Computed values

Compound & Symmetry & Case & Functional & Remark & Result \\
\hline
Mo & Im$\bar{3}$m, no. 229 & free-standing (100) slab, 3 nm thick,, 19 ML thick & PBEsol on rescaled r2SCAN geometries & this method missed its lab check on elements' work functions & WF 3.95 eV \\
pseudomorphic Mo on Al(100) & - & 2 monolayers & r2SCAN+rVV10 & - & workfunction 4.39 eV; min. distance, first deposited layer to substrate aluminum atoms 2.78 Å; magnitude of the Hirshfeld spin moment per top-layer atom 0.00 μB; d-band center (ε$_d$) of the topmost layer relative to E$_F$ -0.22 eV \\
bare cubic TaN(100) & - & 0.77 nm² cell & RPBE//r2SCAN+rVV10 & - & work function (WF) 2.94 eV \\
an adlayer of Me-amd on Ni/Si-terminated NiSi(111) & - & 1.16 nm² cell, Me-amd: N,N'-dimethylacetamidinate & rev-vdW-DF2 & a forced packing, past saturation & work function Φ at 4.3 nm⁻² 1.98 eV; average QTAIM (Bader) charge per adsorbate at 4.3 nm⁻² -0.83 e; work function Φ at 5.2 nm⁻² 2.64 eV; average QTAIM (Bader) charge per adsorbate at 5.2 nm⁻² -0.76 e \\
Co & P6$_3$/mmc, no. 194 & free-standing (0001) slab, 2.97 nm thick,, 15 ML thick & PBEsol & this method missed its lab check on elements' work functions & WF 5.12 eV \\
AlNi & Pm$\bar{3}$m, no. 221 & free-standing (111) slab, 1.07 nm thick,, 13 atomic planes, Al termination on each side, ordered F adsorption on the top surface at 7.1 atoms nm⁻² & r2SCAN & this method missed its lab check on elements' work functions & WF (avg. of top and bottom faces) 6.03 eV \\
fully strained (unrelaxed in-plane) epitaxial Co layer on Pd(111) & - & 2 ML film & r2SCAN+rVV10 & the slab's magnetism may be an artefact & workfunction 4.38 eV; min. distance, first deposited layer to substrate palladium atoms 2.59 Å; Bader charge per atom in the first layer 0.21 e; magnitude of the Hirshfeld spin moment per top-layer atom 2.01 μB; d-band center (ε$_d$) of the topmost layer relative to E$_F$ -1.85 eV \\
clean W(110) & - & inhibitor layer of methanesulfonic acid (bound by MeSO3H → CH3SO3* + ½ H2), 1.48 nm² slab cell, inhibitor loading 0.7 molecules/nm² & r2SCAN+rVV10 & - & surface work function 3.95 eV \\